At the B3LYP-D4/C-PCM level, the aqueous cleavage of the Sn-O bond of Sn(CH3)(OH)2-OSn(OH)2CH3 (a cluster model of a tin-oxo resist) by HF with H3O⁺ (3 further explicit waters, etchant at 1 mol/L, its parts already together, a path on which the metal first binds the new group) (remark: this method missed its lab check; the metal has fewer neighbors than in many solids, so may react far more easily than its film; the metal may hold too few waters; ωB97M-V's barriers on metals are below measured ones; forms with a further bridge, which can be much lower, were left out) shows a Gibbs energy rise at 25 °C (between the two points that set ωB97M-V's barrier) of 38.7 kJ/mol. According to B3LYP-D4/C-PCM, the intermediate in the aqueous oxidation of the Si-Si bond of SiH(OH)2-SiH3 (a cluster model of silicon) by HO2⁻ (3 further explicit waters, etchant at 1 mol/L, multistep oxidation; at this point: adduct) has a Si-Si distance (bond to the leaving group) of 2.379 Å. According to r2SCAN+rVV10 on r2SCAN geometries, an extra Cd atom in organosilicate glass (SiCOH), CH2 bridge fraction 25% (charge +2, Fermi level at the gap centre, ⟨lowest-energy site⟩ averaged over the simulation cells) (remark: not checked against measurements; the glass is a bond-switching model) has a solution energy (against bulk Cd) of 3.91 eV and a solution energy (against a free Cd atom) of 2.58 eV. At the harmonic transition-state theory on r2SCAN+rVV10//rev-vdW-DF2 level, CH3CH2CH2(a) → CH3CH2CH(a) + H(a) on the Ru(0001) facet (remark: the same calculation in rev-vdW-DF2 missed its lab check on barriers) shows a log10 of the forward rate constant in s⁻¹ (200 °C) of 11.3, a log10 of the forward rate constant in s⁻¹ (300 °C) of 11.6, a log10 of the forward rate constant in s⁻¹ (400 °C) of 11.9 and a log10 of the backward rate constant in s⁻¹ (300 °C, per site at unit coverages) of 6.1. According to PBEsol on HSE06 geometries, F(O) in HfO2 [Pca2_1] (charge 0, spin 1/2, on the O site with 3 Hf at a mean 2.10 Å, about C1 symmetry, nucleus: Hf with 7 O at 2.07 to 2.19 Å, 3.3 Å from the atom with the most spin) (remark: hardly checked against measurements for such a metal; this charge is never the stable one; the electron may be partly the host's own; the orbital term is left out, and may be large; the isotropic part lacks core polarization) has an isotropic ¹⁷⁷Hf hyperfine coupling a of -7.05 MHz and an axial ¹⁷⁷Hf hyperfine coupling b (A∥ = a + 2b) of 2.71 MHz. According to RPBE//rev-vdW-DF2, the elementary step *AlBr + *H → *Al + *HBr over Mo(321) (remark: only an estimate, as no saddle converged) has an activation barrier from the separately adsorbed reactants of 2.35 eV. According to RPBE//rev-vdW-DF2, the dissociation of adsorbed RuH(PF3) into adsorbed RuH and PF3 on the Al-terminated RuAl(100) surface (remark: this method puts whole depositions too far uphill; an adsorbate has partly split) has a reaction energy (each species adsorbed separately) of 0.42 eV. At the harmonic transition-state theory on RPBE//rev-vdW-DF2 level, CF2O(a) → CFO(a) + F(a) on the Co(0001) facet (remark: the reactant is unbound in this method, so this means little) shows a log10 of the forward rate constant in s⁻¹ (200 °C) of 11.5, a log10 of the forward rate constant in s⁻¹ (300 °C) of 11.8 and a log10 of the forward rate constant in s⁻¹ (400 °C) of 11.9. According to r2SCAN+rVV10, OH adsorbed on amorphous SiO2 with 2.1 OSiMe3 and 2.1 OH per nm² (molecularly adsorbed at 0.69 per nm²) (remark: distant slab atoms move, so it may depend on the cell's size; one small patch, and a learned potential made the glass; the surface is metastable, as it has a lower form) has a shortest bond from adsorbate O to surface Si of 1.65 Å and a largest change in O-H bond length on adsorption of -0.012 Å. At the PBE0-D3(BJ)//ωB97X-D3(BJ) level, the gas-phase ion-pair formation e⁻ + PH2(iPr) → PH(iPr)⁺ (rearranged) + H⁻ + e⁻ (remark: not checked against measurements) shows a thermochemical threshold energy at 0 K of 10.45 eV. At the PBE0-D3(BJ) level, gaseous CoBr2 shows a dipole moment of 0.00 D, a HOMO energy of -8.58 eV, a theoretical HOMO-LUMO gap of 4.79 eV, a zero-point energy of 4.5 kJ/mol, a standard entropy at 298 K of 307 J/(mol K) and a harmonic wavenumber of the strongest infrared band of 411 cm-1. At the r2SCAN + transition-state theory level, a-In2O3 containing one V_O (N = 180 atoms, sample 5) (remark: a learned potential made the glass; not checked against measurements) shows an activation energy of the defect's diffusivity (charge +2, 100 to 400 °C) of 1.13 eV and a log10 of the diffusivity's Arrhenius prefactor in cm²/s (charge +2, 100 to 400 °C) of -1.2. At the ωB97M-V//r2SCAN+rVV10 level, an inhibitor layer of aniline (bound by aniline + OH* → C6H6N* + H2O) on amorphous Ta2O5 with 4.7 OH per 100 Å² of surface (slab cell with a surface area of 1.27 nm²) (remark: r2SCAN+rVV10 missed its lab check on layers' densities and losses; one patch of a glass that a learned potential made; the slab has a lower form) shows a reaction energy per added molecule (from 0 to 0.8 per nm²) of -0.01 eV, a reaction energy per added molecule (from 0.8 to 1.6 per nm²) of 0.01 eV, a reaction energy per added molecule (from 1.6 to 2.4 per nm²) of 0.06 eV and a reaction energy per added molecule (from 2.4 to 3.1 per nm²) of -0.03 eV. According to DD-PBE0 on HSE06 geometries, O(i) in β-Si3N4 (charge +1, spin 1/2, about C1 symmetry, nucleus: Si with 4 N at 1.69 to 1.80 Å, 1.8 Å from the atom with the most spin, the higher in isotropic coupling's size of 2 such) has a net spin on the atom (in its Voronoi cell) of -0.005 electrons. According to r²SCAN, oxygen vacancy near the a-HfO2/a-Al2O3 interface (a-Al2O3 side, 4.2 Å from interface 2, site with 3 Al nearest neighbors) (remark: one site in one model; a metastable level in HSE06; a nearby site is lower; a lower state of another sort isn't counted; a lower structure may be missing; the same calculation in HSE06 missed its lab check) has a transition level above valence band of amorphous HfO2 (+2/+1) of 3.35 eV. According to binary-encounter-Bethe (BEB) theory on Hartree-Fock orbitals with an ωB97M-V threshold, gaseous ZnMe (name: methylzinc) (remark: not checked against measurements) has a total electron-impact ionization cross section at 8 eV of 0.137 Å², a total electron-impact ionization cross section at 10 eV of 0.530 Å², a total electron-impact ionization cross section at 12 eV of 1.03 Å², a total electron-impact ionization cross section at 15 eV of 1.81 Å², a total electron-impact ionization cross section at 20 eV of 3.19 Å² and a total electron-impact ionization cross section at 30 eV of 4.97 Å². At the ωB97M-V//r2SCAN+rVV10 level, the reaction Hf(PMe3)* + 4 F* → Hf vacancy + HfF4(PMe3)(g) at a top Hf atom (originally bonded to 6 F) on HfF4 in the amorphous phase (A = 1.39 nm² per surface cell) (remark: not checked against measurements; one site of one small amorphous model) shows a desorption energy of the etch product of 3.66 eV. At the r2SCAN + SOC + Boltzmann transport with a constant mean free path level, Mo3TlTe3 [P6_3/m] (cell and coordinates from the r²SCAN meta-GGA) (remark: the same calculation in r2SCAN missed its lab check; without dispersion, so weakly bound layers or chains may lie too far apart; its Fermi surface is small, so slight doping could change this greatly; so anisotropic that a polycrystal's value can lie far from the mean; numerically unsure, as it hardly conducts in one direction) shows an apparent carrier density from the size of the mean Hall coefficient at 295 K of 0.0161 ×10²² cm⁻³. According to RPBE ΔSCF on r2SCAN+rVV10 geometries, a Cl atom (bonded to 3 Ir of the surface) of the adsorbed product of the step TaCl5 → TaCl4* + Cl* on adsorbate-free Ir(111) (areal coverage of 0.98 per square nanometer) (remark: its lab check passed, but had no case like this; the product may have lower forms) has a core-level Cl 2p3/2 binding energy (from the Fermi level, calibrated to one measured line) of 198.80 eV. At the HSE06 on r2SCAN+rVV10 geometries level, zinc blende Al0.67Sc0.33N with Mg on 12.5% of the cation sites and compensating vacancies on 4.17% of the N sites (stress-free, one quasi-random Al26Sc16Mg6N46 cell) (remark: this method missed its lab check) shows a theoretical band gap (counting any defect levels) of 2.54 eV. According to TASK on r2SCAN geometries, GaN (P63mc) with Sn on 2.08% of the Ga sites (9.2×10²⁰ cm⁻³) (periodic array of neutral dopants, at the undoped r2SCAN lattice, no spin-orbit coupling) (remark: the same calculation in HSE06 missed its lab check) has an optical effective mass along c (undoped host with as many electrons in rigid bands) of 0.374 m_e and an optical effective mass perpendicular to c (undoped host with as many electrons in rigid bands) of 0.425 m_e. At the TASK on r2SCAN geometries level, SnO2 (P42/mnm) with Pb on 4.17% of the Sn sites (1.1×10²¹ cm⁻³) (periodic array of neutral dopants, at the undoped r2SCAN lattice, no spin-orbit coupling) (remark: not checked against measurements) shows a number of free carriers per dopant in the host's bands of 0.00. At the r2SCAN+rVV10 level, the BN(1L)/In2Te3(1L) stack (polar In2Te3, α-In2Se3 prototype) (√3×√3 on 1×1 cells, rotated by 30°, the polar layer strained to fit, the polar layer's dipole away from BN, which lies on its sixfold side) (remark: not checked against measurements) shows a conduction band offset (BN's edge minus the polar layer's) of 3.957 eV and a conduction band edge of BN relative to the vacuum below the polar layer of 0.160 eV. According to PBEsol (partly with r2SCAN force constants) + T-matrix and Boltzmann transport, Al(Ge) in Ge (charge state -1, free-carrier scattering neglected, defect concentration 1 × 10²⁰ cm⁻³) (remark: the same calculation in r2SCAN missed its lab check on dopants that give free carriers; the host's gap nearly or wholly closes in this functional) has a reduction of the lattice thermal conductivity at 300 K of 15 % and an added thermal resistivity at 300 K of 3.6 m K/kW. According to spin-polarized r2SCAN+rVV10 on geometries relaxed without spin, a shorted capacitor of wurtzite Al0.67Sc0.33N (0001) on Pt(111) and under Ti-ended TiN(111) (8 cation planes thick, ordered alloy with zigzag chains of the rarer cation, fcc Pt and rock-salt TiN strained to fit the film, abrupt single-domain model, at the bottom electrode) (remark: the same calculation in r2SCAN+rVV10 missed its lab check; the top electrode is strained by up to 5.6%; includes any change in the interface's bonding) has a change in the electron barrier on polarization switching (pointing away from the electrode minus toward it) of -0.37 eV. At the r2SCAN+rVV10 level, the reaction H2(g) + Cl* → H* + HCl(g) (exchange with a surface group; the two bonds swap partners) at a surface Sn atom next to Ge on Cl-terminated Ge(001)-(2×1) (lateral cell area of 2.56 nm²) (remark: not checked against measurements) shows an adsorption energy before reaction (negative if bound) of -0.03 eV, a reaction energy (from the separated reactants to the separated products) of 0.73 eV, a reaction energy (from the separated reactants to the adsorbed products, before desorption) of 0.53 eV and a desorption energy of the gaseous product of 0.20 eV. According to rev-vdW-DF2, Cp–SiH3 bond scission in adsorbed cyclo[CH(SiH3)CHCHCHCH] on Ni-terminated δ-Ni2Si(100) (both fragments adsorbed, axes b < a < c) (remark: not checked against measurements) has a reaction energy (each species adsorbed separately) of -0.29 eV. At the RPBE on r2SCAN geometries level, dissolved Au in Ti5Si3 [P63/mcm] (rich limits set by the pure elements or spontaneous vacancies, ignoring other compounds) (remark: not checked against measurements) shows an equilibrium activation energy of diffusion as an interstitial, from its most stable site (Ti-rich) of 2.24 eV and an equilibrium activation energy of diffusion as an interstitial, from its most stable site (Si-rich) of 1.72 eV. At the r²SCAN level, an In atom (with a share of the trapped electrons; neighbours O at 2.08, 2.10 and 2.12 Å; nearest metal In at 2.90 Å; 3.64 Å from the defect) at interstitial H (charge -1; as a hydroxyl; nearest metals Ga at 2.3 Å, In at 2.6 Å, Ga at 2.7 Å, In at 3.0 Å and Ga at 3.5 Å) in amorphous In-Ga-O with In:Ga = 2:1 (remark: not checked against measurements; a learned potential made the glass; it may ionize in a larger cell; metals trap two of the electrons, and in HSE06 such forms are almost never as stable as charge +1; includes a lasting rearrangement of the glass; without the cell's charged background, about 0.2 eV higher per unit of positive charge; with the core hole its sign may differ) shows an initial-state In 1s binding-energy shift (relative to its element's mean in the defect-free film) of -0.04 eV and an initial-state In 1s binding-energy shift (relative to the same atom without the defect) of -0.31 eV. At the HSE06 on r2SCAN+rVV10 geometries level, wurtzite GaN with Mg on 33.3% of the cation sites and Nb on 16.7% of the cation sites (stress-free, one quasi-random Ga24Mg16Nb8N48 cell, uniform polarization reversal through the layered hexagonal structure) (remark: not checked against measurements) shows a switching barrier of 127.1 meV per formula unit. At the HSE level, wurtzite AlN with 4.17% Ca on the cation sublattice and 4.17% O on the anion sublattice (fully relaxed, single Al46Ca2N46O2 SQS) (remark: the same calculation in r2SCAN+rVV10 missed its lab check) shows an optical permittivity perpendicular to c of 4.13 and an optical permittivity along c of 4.30. According to RPBE, the coincidence interface of Al(111) with Al2-terminated α-Al2O3(0001) (domain-matched at 3:1 surface unit cells, 30° twist, Al2O3 carrying strains of 2.8% and 2.8%) (remark: the same calculation in r2SCAN missed its lab check; an idealized interface; the interface's composition is only metastable) has a work of adhesion of 1.59 J/m².